DFT results

Formula  Symmetry  Theory  Remark  Result
CsGaGeSeS3  P1  HSE  -  calculated energy gap 2.6 eV
Cs2InCl5  I4mm  GGA-PBEsol  doubtful  harmonic average of the effective mass of holes over crystal directions 2.731 m₀